Computed values

Crystal & Symmetry & System & Method & Remark & Result \\
\hline
zinc-blende InP & F-43m & vacancy on P's site, charge +3 & HSE06 (partly with r²SCAN force constants) + T-matrix & not checked against measurements; the defect's scattering is probably a little low; a charged defect's resonance can depend on the cell's size; a lower structure may have been missed; this charge state may not be the stable one & lowest resonant phonon-scattering frequency (sharp or broad, from the scattering phase shifts) 1.9 THz \\
gaseous CdO & - & name: cadmium monoxide & binary-encounter-Bethe (BEB) theory on G0W0 levels//ωB97X-D3(BJ) & not checked against measurements; spin-contaminated & total electron-impact ionization cross section at 10 eV 0.175 Å²; total electron-impact ionization cross section at 12 eV 0.554 Å²; total electron-impact ionization cross section at 15 eV 1.32 Å²; total electron-impact ionization cross section at 20 eV 2.43 Å²; total electron-impact ionization cross section at 30 eV 4.28 Å²; total electron-impact ionization cross section at 50 eV 5.96 Å² \\